YMg5 (space group P-62m) was studied in DFT-r2SCAN, where its width of hyperbolic range equals 0.00 eV and its mean interband ε2 from 800 to 2500 nm equals 52.
Within DFT-r2SCAN, PdPt8Cu2 (space group C2/m) is found to have a nearest neighbours (Pt–Cu) of 2.65 Å, a nearest neighbours (Pt–Pt) of 2.68 Å and a nearest neighbours (Pd–Pt) of 2.76 Å.
Within DFT-r2SCAN, La6Mg5Sn (space group Cmmm) is found to have an interband ε2 (3 eV) of 12 and an interband ε2 (5 eV) of 4.9.
Within DFT-r2SCAN, Nb3Ru3Ge2Si (space group P31m) is found to have a mean interband ε2 from 800 to 2500 nm of 41.
Within DFT-r2SCAN, VMn2Ru3 (space group P4/mmm) is found to have a shear modulus of 114 GPa, a Young's modulus of 291 GPa, a Poisson ratio of 0.28, a density of 9.51 g/cm³, a hydrostatic bulk modulus of 219 GPa and a universal anisotropy index of 0.12.
Within DFT-r2SCAN, Sr3In4Pb (space group Cmcm) is found to have a states at Fermi level with spin-orbit coupling of 0.20 per eV per atom.
Within r²SCAN+rVV10, Bi2MnS4 (space group Fd-3m) is found to have a band centre from the valence band top (filled shells, S 3p) of -2.36 eV.
Zr2Nb2Pd (space group I4/mmm) was studied in DFT-r2SCAN, where its elastic constant (C11) equals 218 GPa, its elastic constant (C12) equals 111 GPa, its elastic constant (C13) equals 108 GPa, its elastic constant (C33) equals 209 GPa, its elastic constant (C44) equals 42.6 GPa and its elastic constant (C66) equals 43.1 GPa.